First-principles data

| formula | space group | system | functional | remark | result |
|---|---|---|---|---|---|
| Zr<sub>4</sub>S<sub>4</sub>Te<sub>3</sub>Se | - | two-dimensional crystal | PBEsol | doubtful | work function φ 4.88 eV |
| Al<sub>2</sub>NP | P3m1, no. 156 | Hg<sub>Al</sub> center (3-fold site), 1/18 substitution | PBEsol | - | theoretical ε(lowest unoccupied) − ε(highest occupied) 0.000 eV |